Computed values

Tellurium on the zinc site in zincite (ZnO) (1 in 18) was studied in r2SCAN+SOC, where its ΔE_sub equals 4.73 eV.

Within r2SCAN+rVV10+SOC, silver on the copper site in orthorhombic Pt5Cu2Ga (space group Pbam) (1 in 8) (remark: doubtful: it includes the strain energy of another functional's geometry) is found to have a ΔE_sub of 0.72 eV.

Within DFT-r2SCAN, Cu substituting for Al in AlSb (space group F-43m) (1 in 27) is found to have a ΔE_sub of 1.80 eV.

Within PET-OMAD-S (machine-learned potential), Ga substituting for Zn (site 3 of 3) in Ba2PdZn4Ge3 (space group C222) (1 in 12) is found to have a ΔE_sub of -0.38 eV.

Within MACE-MPA-0+D3(BJ) (machine-learned potential), Re substituting for Pb in beta-PbO2 (space group P42/mnm) (1 in 8) is found to have a ΔE_sub of -3.27 eV.

Within DFT-r2SCAN, cadmium on the palladium site (next to 7 Ge and 1 Pd) in rhombohedral Pd3Ge4 (space group R-3m) (1 in 12) is found to have a ΔE_sub of 1.70 eV.

Within rVV10, silver on the bismuth site in skippenite (Bi2Se2Te) (space group R-3m) (1 in 14) (remark: doubtful) is found to have a ΔE_sub of 1.53 eV.

Within DFT-PBEsol, Li substituting for Al in Pt3Al (space group P4/mbm) (1 in 8) (remark: doubtful) is found to have a ΔE_sub of 1.44 eV.

Gallium on the boron site (9-fold site) in monoclinic ZrNbB2 (space group C2) (1 in 14) was studied in DFT-PBEsol, where its ΔE_sub equals 1.82 eV.

Ga substituting for Al (next to 10 Al and 3 Co) in Co2Al5 (space group P63/mmc) (1 in 20) was studied in DFT-HSE06, where its ΔE_sub equals 0.26 eV.

Lutetium on the molybdenum site in γ-MoC (space group P-6m2) (1 in 18) was studied in PET-OMat-S (machine-learned potential), where its ΔE_sub equals 1.82 eV.

Phosphorus on the carbon site (site 1 of 4) in trigonal Hf5ZrC4N2 (space group P3m1) (1 in 16) was studied in DFT-PBEsol, where its ΔE_sub equals 1.53 eV.

Within DFT-PBEsol, S substituting for Br (4-fold site) in CsAg2Br3 (space group Cmcm) (1 in 12) is found to have a ΔE_sub of 1.53 eV.

Within mBEEF, barium on the rubidium site in tetragonal Rb2PdAgF6 (space group I4/mmm) (1 in 6) (remark: doubtful: it includes the strain energy of another functional's geometry) is found to have a ΔE_sub of -3.06 eV.

In substituting for Mg in MgY3Zn4 (space group R-3m) (1 in 4) was studied in DFT-r2SCAN, where its ΔE_sub equals -0.16 eV.

Within DFT-HSE06, indium on the tin site (site 1 of 2) in orthorhombic Ni8AgCu4Sn3 (space group Pmmm) (1 in 6) (remark: doubtful: it includes the strain energy of another functional's geometry) is found to have a ΔE_sub of 0.33 eV.

Within DFT-PBEsol, silver on the magnesium site in tetragonal BaCaMgAu2 (space group I-4m2) (1 in 5) is found to have a ΔE_sub of 0.03 eV.

Zn substituting for In (site 7 of 8) in In8Te3Se3S2 (space group Pm) (1 in 16) was studied in r2SCAN+D3(BJ), where its ΔE_sub equals 0.75 eV.

Within AM05, Au substituting for Pt in SrMg2PtSi (space group I4mm) (1 in 5) (remark: doubtful: it includes the strain energy of another functional's geometry) is found to have a ΔE_sub of 0.31 eV.

Within OFR2, Br substituting for Te (next to 1 Ti and 2 Zr) in HfZr2TiTe8 (space group P2/m) (1 in 16) (remark: doubtful: it includes the strain energy of another functional's geometry) is found to have a ΔE_sub of -0.90 eV.

Within DFT-r2SCAN, boron on the carbon site (site 1 of 2) in monoclinic ZrTi5C6 (space group C2/m) (1 in 18) is found to have a ΔE_sub of 1.28 eV.

Indium on the mercury site in wurtz-stannite Cu2HgSiS4 (1 in 4) was studied in BLYP (remark: doubtful: it includes the strain energy of another functional's geometry), where its ΔE_sub equals -0.15 eV.

Within DFT-HSE06, carbon on the nitrogen site (site 1 of 2) in rhombohedral HfNb4MoN6 (space group R3) (1 in 24) (remark: doubtful: it includes the strain energy of another functional's geometry) is found to have a ΔE_sub of 1.26 eV.

Cesium on the rubidium site in cubic Rb2PtH6 (space group Fm-3m) (1 in 16) was studied in DFT-r2SCAN, where its ΔE_sub equals 0.07 eV.